Mg₅Ta₃N₈ [R-3m, no. 166] / DFT-r2SCAN / lattice parameter a 6.152 Å / c-axis lattice parameter 15.17 Å
Pb₄Sn₄S₄Te₃Se [Cm, no. 8] / DFT (LDA) (remark: doubtful) / direction-averaged hole mass mh (harmonic mean) 0.135 mₑ
Ta2Nb2Ru [I4/mmm] / SevenNet-l3i5 (machine-learned potential) / incompressibility 225 GPa
antiperovskite Mn₄N, silver dopant on a manganese site (Ag_Mn) (12-fold site), 1 in 32 / DFT-PBEsol (remark: doubtful) / N(E) within ~0.4 eV of EF 0.960 states/eV per atom / max. atomic spin moment ms 3.205 μ_B
Pd₂Ni₂AgIn₅ [P3m1, no. 156], neutral nickel vacancy (V_Ni) (site 2 of 2), 30-atom cell / DFT-r2SCAN / average outward displacement of the defect's nearest neighbors 0.005 Å / maximum atomic displacement in the host lattice 0.128 Å
ScZrZn2 [P4/mmm], (110) surface, 4.6 Å film / r2SCAN+SOC / N(E) within ~0.2 eV of EF 1.385 states/eV per atom
Sc5Se8 [C2/m], neutral Sc interstitial, 26-atom cell, Se-rich / DFT-r2SCAN / ΔEf -0.30 eV
WO2Cl2, S substituting for Cl in a sheet, 25% S / TASK / total spin magnetic moment of the cell 1 μ_B / max. atomic spin moment ms 0.585 μ_B